| formula | space group | case | theory | remark | result |
|---|---|---|---|---|---|
| tetragonal dititanium nitride (Ti2N) | P42/mnm, no. 136 | V_Ti–Br complex, 4 N and 5 Ti around the bromine atom | RPBE on rescaled r2SCAN geometries | not checked against measurements | ZPE-uncorrected E_bind(Br_i–vacancy) with attraction taken as positive 3.38 eV; zero-point-corrected vacancy binding energy E_bind of interstitial Br (ZPE from r2SCAN, positive when binding is favorable) 3.38 eV |
| cubic gold dialuminide (AuAl2) | Fm-3m, no. 225 | V_Au–Br complex, Br adjacent to 8 Al | DFT-r2SCAN | not checked against measurements; the lowest interstitial has a host atom off its site, which may take a high barrier to reach; in the undisturbed crystal it would dissolve less, bind to vacancies much more strongly and perhaps move faster | ZPE-uncorrected E_bind(Br_i–vacancy) with attraction taken as positive 3.26 eV; binding energy Eb between the vacancy and the Br interstitial (zero-point vibrations included, positive if binding is favourable) 3.27 eV |
| cubic zirconium(III) nitride (ZrN) | Fm-3m, no. 225 | V_Zr–Br complex, 6 N and 4 Zr around the bromine atom | DFT-r2SCAN | not checked against measurements; the small cell strains the interstitial, raising its energy | ZPE-uncorrected E_bind(Br_i–vacancy) with attraction taken as positive 4.54 eV; binding energy Eb between the vacancy and the Br interstitial (zero-point vibrations included, positive if binding is favourable) 4.56 eV |